Q: What does PBEsol give for antisite disorder in calcium disilicide (CaSi2) (R-3m, No. 166) (LRO parameter 0.75, ordered = 1, random = 0) (remark: the lattice partly rebuilt itself on relaxing)?
A: The typical spacing from one calcium atom to the closest other calcium atom is 3.54 Å, the typical d_NN(Ca→Si) is 2.90 Å and the typical spacing from one silicon atom to the closest other silicon atom is 2.38 Å.